Calculated properties

1. monoclinic BaAgSbSe3(010) slab (space group P2_1/m), 4.2 Å thick film: r2SCAN meta-GGA ionization energy 4.69 eV
2. Nb2CSb (space group R-3m), (11-20) surface, 6.5 Å film: MS-PBEl work function 3.89 eV
3. monoclinic CdHg2SSe2 (space group Cm), As_S, 1 of 6 replaced: HISS calculated largest energy gap near the Fermi level 0.565 eV, calculated energy separation between the highest filled and lowest empty states 0.565 eV, largest atomic spin magnetic moment 0.387 μ_B
4. trigonal nickel silicide Ni31Si12 (space group P321), V_Ni[0] (site 8 of 8), periodic cell with 43 atoms: AM05 density of states N(E) averaged over approximately E_F ± 0.4 eV 0.696 states/eV per atom
5. trigonal NbSnS3Se (space group P3m1), As_S (site 6 of 6), 1 of 18 replaced: r2SCAN+D3(BJ) ΔE_sub 1.53 eV
6. monoclinic yttrium scandium aluminum nitride Y2Sc3AlN6 (space group C2), V_N[0] (site 1 of 3), vs. pure elements, 48 atoms/cell: SevenNet-0 (machine-learned potential) formation enthalpy 3.29 eV
7. trigonal lanthanum silver bismuth antimonide La6Ag6BiSb5 (space group P321), pair in the middle configuration: SG4 (remark: doubtful: it includes the strain energy of another functional's geometry) binding energy E_b of the defect pair (negative for attraction) -0.013 eV
8. tetragonal lanthanum palladium zinc germanide LaPdZnGe2(100) slab (space group I-4m2), 8.4 Å thick film: HSE06 hybrid DFT (remark: doubtful: it includes the strain energy of another functional's geometry) surface energy 1.29 J m-2
9. rhombohedral Ba4SiGe(11-20) slab (space group R-3m), 5.5 Å thick film: r2SCAN+D3(BJ)-ATM electron affinity 1.99 eV
10. trigonal intermetallic BaSr(10-10) slab (space group P-3m1), 3.7 Å thick film: HSE06 hybrid DFT (remark: doubtful: it includes the strain energy of another functional's geometry) surface energy 0.34 J m-2
11. orthorhombic HfTi2GeO8(010) slab (space group Immm), 9.7 Å thick film: BEEF-vdW (remark: doubtful: it includes the strain energy of another functional's geometry) surface energy 1.02 J m-2
12. hexagonal TaW3S2Se6 (space group P-6m2), Sb_Se (site 1 of 3), 1 of 18 replaced: HSE06+D3(BJ) ΔE_sub 1.82 eV